Computed values

We ran MACE-MPA-0 (machine-learned potential) on Hf3Pd2Ni2P4 [Pm] (remark: without LO-TO splitting) and found that its highest Γ-point phonon frequency is 323 cm^-1.

When Mg3RuPd2Sn3 [P-62m] is calculated with DFT-PBEsol, the softest optical mode frequency at q = 0 (negative if unstable) is 85.94 cm^-1.

We ran DFT-PBEsol on FeCu2Au [R-3m] and found that its density of electronic states g(E) within roughly 0.2 eV on either side of the Fermi level is 0.608 states/eV per atom, its average Fermi velocity is 4.631 10⁵ m/s, its spin polarisation in the vicinity of the Fermi level is -46.73 %, its largest single-site spin moment (m_max) is 2.613 Bohr magnetons and its μ_orb of the most magnetic element is 0.083 Bohr magnetons.

When C10HgMn2O10 [P-1] (+3% equibiaxial strain in (010)) is calculated with GW (G0W0 from r2SCAN), the calculated VBM–CBM gap is 4.6 eV.

When CdScPS [R3m] is calculated with DFT-PBEsol, the calculated VBM–CBM gap is 1.8 eV.

We ran DFT (LDA) on CuAu-type NbIr (+2% strain along the [001] axis, no transverse cell relaxation) (remark: doubtful) and found that its elastic strain energy is 9.438 meV atom⁻¹.

When Co3Ag4Cu [P2/m] is calculated with DFT-PBEsol, the net magnetic moment μ is 0.6 Bohr magnetons per atom.

When GeSi7 [R-3m] (+1.6% biaxial strain in the (0001) plane) is calculated with SevenNet-l3i5 (machine-learned potential), the volume per atom is 24 Å³/atom.

When FeNi5Al2 [I4/mmm] is calculated with PET-OMat-S (machine-learned potential), the G_Hill is 75.05 GPa, the VRH-averaged elastic modulus E is 195.5 GPa, the stiffness matrix element C11 is 276.8 GPa, the stiffness matrix element C12 is 61.31 GPa, the stiffness matrix element C13 is 147.9 GPa and the stiffness matrix element C33 is 225.6 GPa.

When Lu4BiSbS4 [P4/mmm] (constrained to the Gd4BiSbS4 lattice) is calculated with DFT-PBEsol, the density of electronic states g(E) within roughly 0.2 eV on either side of the Fermi level is 0.464 states/eV per atom.

We ran DFT-HSE06 on Ba2YBiO2Te3 [Cm] and found that its calculated lowest direct band-gap energy E_dir is 2.709 eV.

When Ca3SbBrCl2 [P4/mmm] is calculated with DFT-PBEsol, the stiffness matrix element C13 is 10.71 GPa, the stiffness matrix element C33 is 85.93 GPa, the stiffness matrix element C44 is 15.57 GPa, the VRH Poisson's ratio is 0.239, the speed of sound (longitudinal, polycrystalline) is 4.532 km s⁻¹ and the transverse wave speed cT in a polycrystalline solid is 2.654 km s⁻¹.